## reaction MoO2I2(g) → Mo(s) + I2(g) + O2(g)
ωB97M-V with measured sublimation enthalpies results
remark: this method missed its lab check
ΔrH(298 K): 3.91 eV

## reaction WO2Cl2(g) + H2O(g) → W(s) + 3/2 O2(g) + 2 HCl(g)
CCSD(T) with measured sublimation enthalpies results
ΔrH(298 K): 7.98 eV